Calculated properties

Task: estimate the DFT-PBE result for Al7P4As3 (space group R3m) (R3m order with 14% unlike pairs).
Answer: configurational energy relative to the ordered R3m structure containing 43% unlike pairs -0.119 meV/atom